Calculated properties

| crystal | system | functional | remark | thermochemical onset at 0 K [eV] |
|---|---|---|---|---|
| gas-phase dissociative electron attachment e⁻ + InMe(hfac) → InMe⁻ + hfac | hfac: hexafluoroacetylacetonato | r2SCAN-D4//ωB97X-D3(BJ) | not checked against measurements | 2.61 |
| gas-phase dissociative ionization e⁻ + TeCl(OiPr) → Te(OiPr)⁺ + Cl + 2 e⁻ | - | ωB97M-V//ωB97X-D3(BJ) | not checked against measurements | 10.79 |
| gas-phase ion-pair formation e⁻ + AlMe(NMe2)2 → Al(NMe2)2⁺ + CH3⁻ + e⁻ | - | ωB97M-V//ωB97X-D3(BJ) | not checked against measurements | 9.83 |
| the gas-phase dissociative electron attachment e⁻ + Mo(CO)(N2) → Mo(N2)⁻ + CO | - | r2SCAN-D4//ωB97X-D3(BJ) | not checked against measurements; a ground state's spin is unsure | 1.33 |
| gas-phase dissociative ionization e⁻ + TiCpF3 → TiCpF2 + F⁺ + 2 e⁻ | - | B2GP-PLYP-D3(BJ)//ωB97X-D3(BJ) | not checked against measurements | 22.74 |
| gas-phase dissociative electron attachment e⁻ + SnMe3(dmae) → SnMe3⁻ + dmae | dmae: 2-dimethylaminoethoxo | B2GP-PLYP-D3(BJ)//ωB97X-D3(BJ) | not checked against measurements | 2.17 |
| electron ionization of gaseous SnH2(SiH3) with neutral loss of SnH2 to leave SiH3⁺ and 2 free electrons | - | PBE0-D3(BJ)//ωB97X-D3(BJ) | not checked against measurements | 10.02 |
| gas-phase dissociative electron attachment e⁻ + BMe2(iPr) → BMe2 + iPr⁻ | - | ωB97M-V//ωB97X-D3(BJ) | not checked against measurements | 4.42 |
| gas-phase dissociative electron attachment e⁻ + AlMe2(CH2tBu) → AlMe(CH2tBu)⁻ + CH3 | - | r2SCAN-D4//ωB97X-D3(BJ) | not checked against measurements | 2.40 |
| the gas-phase dissociative ionization e⁻ + HCOCl → ClCO + H⁺ + 2 e⁻ | - | CCSD(T)//ωB97X-D3(BJ) | not checked against measurements | 17.46 |
| gas-phase dissociative electron attachment e⁻ + GaH2(NEtMe) → GaH(NEtMe)⁻ + H | - | r2SCAN-D4//ωB97X-D3(BJ) | not checked against measurements | 2.10 |
| gas-phase ion-pair formation e⁻ + Si(vinyl)F3 → Si(vinyl)F2⁺ + F⁻ + e⁻ | - | CCSD(T)//ωB97X-D3(BJ) | not checked against measurements | 11.19 |
| gas-phase dissociative ionization e⁻ + AlMe(NHtBu) → AlMe + NHtBu⁺ (rearranged) + 2 e⁻ | - | B2GP-PLYP-D3(BJ)//ωB97X-D3(BJ) | not checked against measurements | 7.68 |
| the gas-phase dissociative ionization e⁻ + Ir(OH)3 → Ir(OH)2⁺ + OH + 2 e⁻ | - | r2SCAN-D4//ωB97X-D3(BJ) | not checked against measurements; includes a large, rough spin-orbit shift | 11.89 |
| reaction MnI3(g) + e⁻ → MnI2⁻(g) + I(g) | - | PBE0-D3(BJ)//ωB97X-D3(BJ) | not checked against measurements | -0.59 |
| the gas-phase dissociative ionization e⁻ + IrOF3 → IrOF2⁺ + F + 2 e⁻ | - | ωB97M-V//ωB97X-D3(BJ) | not checked against measurements | 13.37 |
| gas-phase dissociative ionization e⁻ + SiCl2(NEtMe) → SiCl2 + NEtMe⁺ (rearranged) + 2 e⁻ | - | r2SCAN-D4//ωB97X-D3(BJ) | not checked against measurements | 7.68 |
| the gas-phase dissociative ionization e⁻ + As(NH2) → As + NH2⁺ + 2 e⁻ | - | CCSD(T)//ωB97X-D3(BJ) | not checked against measurements; a ground state's spin is unsure | 13.62 |
| the gas-phase dissociative ionization e⁻ + dmamp → CH2NMe2⁺ + Me2CO + 2 e⁻ | parent molecule: 1-dimethylamino-2-methyl-2-propoxyl radical | ωB97M-V//ωB97X-D3(BJ) | not checked against measurements | 5.22 |
| gas-phase EI fragmentation Si2HCl5 + e⁻ → [SiHCl2SiCl2]⁺ + Cl + 2e⁻ | parent molecule: pentachlorodisilane | PBE0-D3(BJ)//ωB97X-D3(BJ) | not checked against measurements | 12.03 |
| the gas-phase dissociative electron attachment e⁻ + GeH2I → GeH2 + I⁻ | - | CCSD(T)//ωB97X-D3(BJ) | not checked against measurements | -1.19 |
| dissociative electron attachment to gas-phase SeOF yielding O⁻ and SeF | - | r2SCAN-D4//ωB97X-D3(BJ) | not checked against measurements | 3.13 |
| reaction H2NO(g) + e⁻ → HNO⁻(g) + H(g) | - | r2SCAN-D4//ωB97X-D3(BJ) | not checked against measurements | 2.37 |
| reaction Y(OH)2(g) + e⁻ → Y(OH)(g) + OH⁻(g) | - | r2SCAN-D4//ωB97X-D3(BJ) | not checked against measurements | 3.64 |